Simulation summary

Q: What does HSE06 + SOC give for the interface of GaAs with In₀.₄₃₇₅Ga₀.₅₆₂₅As₀.₂₅P₀.₇₅, (110) orientation, at the in-plane lattice constant of GaAs?
A: The conduction-band offset (In₀.₄₃₇₅Ga₀.₅₆₂₅As₀.₂₅P₀.₇₅ minus GaAs) is 0.0719 eV, the valence-band offset (GaAs minus In₀.₄₃₇₅Ga₀.₅₆₂₅As₀.₂₅P₀.₇₅) is 0.284 eV, the calculated band gap of GaAs is 1.30 eV and the calculated band gap of In₀.₄₃₇₅Ga₀.₅₆₂₅As₀.₂₅P₀.₇₅ is 1.66 eV.

Q: What does a dielectric-dependent hybrid + SOC give for the interface of β-Ga₂O₃ with β-(Al₀.₃₇₅Ga₀.₆₂₅)₂O₃, (001) orientation, at the in-plane lattice constant of β-Ga₂O₃?
A: The conduction-band offset (β-(Al0.375Ga0.625)2O3 minus β-Ga2O3) is 0.633 eV, the calculated band gap of β-Ga₂O₃ is 5.04 eV and the calculated band gap of β-(Al0.375Ga0.625)2O3 is 5.71 eV.

Task: estimate the a dielectric-dependent hybrid + SOC result for β-Ga2O3/β-Al0.5In0.25Ga1.25O3 on β-Ga2O3(−201).
Answer: conduction-band offset (β-Al₀.₅In₀.₂₅Ga₁.₂₅O₃ minus β-Ga₂O₃) 0.281 eV, calculated band gap of β-Ga₂O₃ 5.05 eV and calculated band gap of β-Al₀.₅In₀.₂₅Ga₁.₂₅O₃ 5.18 eV

Q: What does HSE06 + SOC give for the interface of AlGaAs (Al fraction 0.3125) with In₀.₀₆₂₅Ga₀.₉₃₇₅As₀.₇₅P₀.₂₅, (110) orientation, at the in-plane lattice constant of GaAs?
A: The conduction-band offset (In₀.₀₆₂₅Ga₀.₉₃₇₅As₀.₇₅P₀.₂₅ minus Al₀.₃₁₂₅Ga₀.₆₈₇₅As) is -0.212 eV, the valence-band offset (Al₀.₃₁₂₅Ga₀.₆₈₇₅As minus In₀.₀₆₂₅Ga₀.₉₃₇₅As₀.₇₅P₀.₂₅) is -0.0926 eV, the calculated band gap of Al₀.₃₁₂₅Ga₀.₆₈₇₅As is 1.72 eV and the calculated band gap of In₀.₀₆₂₅Ga₀.₉₃₇₅As₀.₇₅P₀.₂₅ is 1.41 eV.